Calculated properties

HSE06 on r2SCAN geometries predicts that an O atom (bonded to 2 In and 1 Zn; to 2 In and 2 Zn without the defect; 3.18 Å from the defect) at an O vacancy (charge +2; the missing O was bonded to 2 In and 1 Zn; nearest metals Zn at 2.0 Å, In at 2.0 Å, In at 2.6 Å, Ga at 3.1 Å and Ga at 3.2 Å) in amorphous InGaZnO4 (cooled at 270 K/ps) (remark: such values missed their lab check; a learned potential made the glass) has a quadrupole coupling C_Q of ¹⁷O of 6.05 MHz.
ωB97M-V//ωB97X-D3(BJ) predicts that the gas-phase dissociative electron attachment e⁻ + RuMeF → RuMe + F⁻ (remark: not checked against measurements) has a thermochemical threshold energy at 0 K of 1.21 eV.
ωB97M-V//ωB97X-D3(BJ) predicts that gaseous CuCl(vtms) (name: chloro(vinyltrimethylsilane)copper) has a C 2p share of the extra electron's orbital in the relaxed anion of 72 %, a Cu 3d share of the extra electron's orbital in the relaxed anion of 9 %, a Cu 4s share of the extra electron's orbital in the relaxed anion of 4 %, a share of the extra electron's orbital in the relaxed anion that lies outside the free atoms' occupied shells of 7 % and a root-mean-square radius of the extra electron's orbital in the relaxed anion of 2.0 Å.
ωB97M-V//PBE0-D3(BJ) predicts that the gas-phase reaction V(OEt)4 + NH3 → V(NH2)(OEt)3 + EtOH (remark: not checked against measurements) has a reaction enthalpy at 298 K of 47.0 kJ/mol, a Gibbs energy of reaction at 298 K and 1 bar of 40 kJ/mol, a Gibbs energy of reaction at 500 K and 1 bar of 33 kJ/mol and a Gibbs energy of reaction at 700 K and 1 bar of 25 kJ/mol.
hybrid DFT (HSE06) predicts that a nitrogen dopant on an oxygen site (NO) in zircon-type HfSiO$_{4}$ (charge +2, spin 1/2, about C1 symmetry, nucleus: O with 1 N at 1.41 Å, 1 Si at 1.77 Å and 2 Hf at 2.46 to 2.49 Å, 1.41 Å from the atom with the most spin) (remark: a lower, rearranged state exists) has an isotropic ¹⁷O hyperfine coupling a of -15.4 MHz, an axial ¹⁷O hyperfine coupling b (A∥ = a + 2b) of -14.3 MHz, a quadrupole coupling eQVzz/h of ¹⁷O of -12.9 MHz, a field-gradient asymmetry η of 0.58, a net spin on the atom (in its Voronoi cell) of 0.067 electrons and a net s spin on the atom (in its PAW sphere) of 0.002 electrons.
LAK on r2SCAN geometries predicts that an O atom (of a hydroxyl; neighbours Zn at 1.97 Å (which has 4 O), Zn at 2.17 Å (5 O), Zn at 2.37 Å (5 O); H at 0.985 Å; 0.98 Å from the defect) at interstitial H (charge -1; as a hydroxyl; nearest metals Zn at 2.3 Å, Zn at 2.4 Å, Zn at 2.5 Å, Zn at 2.7 Å and Zn at 2.9 Å) in amorphous indium zinc oxide with an atomic In:Zn ratio of 1:3 (remark: such values missed their lab check; a learned potential made the glass; it may ionize in a larger cell; metals trap two of the electrons, and in HSE06 such forms are almost never as stable as charge +1; includes a lasting rearrangement of the glass; the sign means little, as η is near 1) has a quadrupole coupling C_Q of ¹⁷O of -5.47 MHz and a field-gradient asymmetry η of 0.89.
CCSD(T)//PBE0-D3(BJ) predicts that the gas-phase reaction Pb(NH2)4 → Pb(NH2)3 + NH2 (remark: not checked against measurements) has a bond dissociation enthalpy at 298 K of 204.1 kJ/mol.
r2SCAN+rVV10 predicts that the band of the Si-O stretch of OH bonded to Si (mixed with the motion of the slab's own bonds; the lower in wavenumber of 2 such; one mode per cell) at the reacting site after the step O-H* + SiMe2(NMe2)2 → O-SiMe2(NMe2)* + HNMe2 on α-cristobalite SiO2(101) with 4.9 single silanols per nm² (1.6 nm² cell) (remark: not checked against measurements; the product may have lower forms) has an infrared intensity (per cell, field normal to the surface) of 35 km/mol.
rev-vdW-DF2//r2SCAN+rVV10 gives the etch step (*F)3(*O)2(*OH)HfF → the surface without it + HfF4(g) (HfF4 leaving; once the site has reacted with 4 HF) on amorphous HfO$_{2}$ with an unpassivated surface (simulation cell with a 1.19 nm² cross-section parallel to the surface) (remark: not checked against measurements; one patch of a glass that a learned potential made) a reaction energy (to the separated products) of 3.21 eV.
PBEsol on r2SCAN geometries predicts that the model's 45 Pt atoms bonded to twelve Pt in the electrode in a stack of a-Al$_{2}$O$_{3}$ with Pt(111) top and bottom electrodes (remark: atoms' shifts narrowly missed their lab check; one small model of the interface) has a mean initial-state Pt 4f binding-energy shift (relative to the mean line inside the electrode) of -0.04 eV, a lowest initial-state Pt 4f binding-energy shift (relative to the mean line inside the electrode) of -0.16 eV and a highest initial-state Pt 4f binding-energy shift (relative to the mean line inside the electrode) of 0.08 eV.
hybrid DFT (HSE06) gives a hydrogen–carbon defect pair (H$_{i}$–C$_{N}$) in AlN (charge -1, spin 1/2, about Cs symmetry, nucleus: C with 1 H at 1.76 Å and 4 Al at 1.91 to 1.96 Å, part of the defect, 1.76 Å from the atom with the most spin) (remark: this charge is never the stable one) an isotropic ¹³C hyperfine coupling a of 108 MHz, an axial ¹³C hyperfine coupling b (A∥ = a + 2b) of 22.9 MHz, a net spin on the atom (in its Voronoi cell) of 0.243 electrons, a net s spin on the atom (in its PAW sphere) of 0.019 electrons and a net p spin on the atom (in its PAW sphere) of 0.130 electrons.
CCSD(T)//ωB97X-D3(BJ) predicts that the gas-phase dissociative electron attachment e⁻ + InHMe2 → InMe2⁻ + H (remark: not checked against measurements) has a thermochemical threshold energy at 0 K of 1.70 eV.
optB88-vdW//rev-vdW-DF2 predicts that the elementary step cyclo[CH(O)CHCHCHCHCH]* → cyclo[CCHCH(O)CHCHCH]* + H* on the Rh(211) surface (remark: not checked against measurements) has a reaction energy (each species adsorbed separately) of 0.47 eV.
r2SCAN ΔSCF on r2SCAN+rVV10 geometries gives a surface Ti atom (bonded to 7 Si, and to Cl of the adsorbate; 0.1 Å above the adsorbate-free surface's top heavy atom) beside intact adsorbed AlCl3 on bare C54-TiSi2(001) (coverage 0.64 per nm²) (remark: its lab check passed, but had no case like this; the thin slab distorts; the surface is metastable, as it has a lower form; its calibration, in a metal, may not carry over; at best metastable, as a reacted form is lower; a bond of the surface opens) a core-level Ti 2p3/2 binding energy (from the Fermi level, calibrated to one measured line) of 454.04 eV.
DFT (r2SCAN) gives the La adatom on Si-terminated ThSi2-type LaSi2(101) (ideal cut) (remark: not checked against measurements; its lowest form is Si vacancy plus Si adatom plus La adatom; a lower path may exist; a lower form of the defect may exist; another, rearranged cut of this plane is lower; this ideal face wouldn't be stable in equilibrium) a Vineyard attempt frequency (across [010]) of 21 THz and a magnitude of the saddle's imaginary frequency (across [010]) of 0.8 THz.
HSE06 on r2SCAN geometries predicts that an In atom (bonded to 5 O; to 6 O without the defect; 2.65 Å from the defect) at an O vacancy (charge +2; the missing O was bonded to 3 In and 1 Ga; nearest metals Ga at 2.1 Å, In at 2.4 Å, In at 2.6 Å, Ga at 3.2 Å and In at 3.3 Å) in amorphous indium gallium oxide with an atomic In:Ga ratio of 2:1 (remark: such values missed their lab check, which had only other elements; a learned potential made the glass; the sign means little, as η is near 1) has a quadrupole coupling C_Q of ¹¹⁵In of -200 MHz.